First-principles data

## AuSr₂P (R3m, #160)
GGA-PBEsol results
remark: doubtful
hole effective mass (harmonic mean over directions): 1.597 m_e

## Al₃IrTi₂ (R-3m, #166)
HSE results
remark: without LO-TO splitting
highest Γ-point phonon frequency: 554 1/cm

## Ni9In2Sb (P-3m1)
r²SCAN results
total magnetic moment per atom: 0.12 μB/atom

## LaRu2SiAs (I4mm), +1% biaxial strain in the (001) plane, other dimensions held
GGA-PBEsol results
remark: without LO-TO splitting
highest Γ-point phonon frequency: 366 1/cm

## YKS₂ (P-3m1, #164), on the lattice of KBiS2
GGA-PBEsol results
absorption edge at α = 10 μm⁻¹: 3.153 eV
spectral reflectance at 589 nm: 19.15 %
RI at 589 nm: 2.556
k (589 nm): 0.000
RI at 193 nm: 1.880
k (193 nm): 1.673

## MgScRhSn (F-43m)
r²SCAN results
volume: 18.5 Å³ per atom

## ZrHfN₂O (I4mm, #107)
HSE results
computed direct gap E_g,dir: 2.994 eV

## Sn₄V₄Zr₃Hf (Amm2, #38)
HSE03 results
remark: doubtful: the cells may differ in a second way, such as a distortion that only some of them made, so their differences needn't come from the stated change
average DOS within approximately ±0.4 eV of the Fermi level: 0.495 states/eV per atom

## YLa₂Sc (I-4m2, #119)
HISS results
computed E_g: 0.00 eV

## In₄P₂AsSb (P3m1, #156)
r²SCAN results
remark: without LO-TO splitting
highest Γ-point phonon frequency: 320 1/cm

## Hf₂SbS (R3m, #160)
HSE results
volume: 20.1 Å³ per atom

## Heusler Co₂TiSi
r2SCAN+SOC results
total magnetic moment per atom: 0.50 μB/atom
expt.: saturation moment per atom = 0.49 μB (L2_1)